Calculated properties

Q: What does a mean-field microkinetic model on RPBE//rev-vdW-DF2 (worse than guessing on published processes) give for thermally activated ALD of Ir on iridium (100) with an Ir(hexafluoroacetylacetonato)(CO)2 half-cycle followed by the O2 half-cycle (doses: 10 Pa for 2 s then 100 Pa for 10 s, with 5 s purges, hfac: hexafluoroacetylacetonate) (remark: this model missed its lab check; the model has no sink for the precursor's carbon, so any that stays limits growth; etching; that may be false, as this functional puts deposition too far uphill; etching may be this functional's error)?
A: The net GPC (Ir, 100 °C) is -20000 atoms/nm², the net GPC (Ir, 200 °C) is -1.2e+07 atoms/nm², the net GPC (Ir, 300 °C) is -8.8e+06 atoms/nm² and the net GPC (Ir, 400 °C) is -6.5e+06 atoms/nm².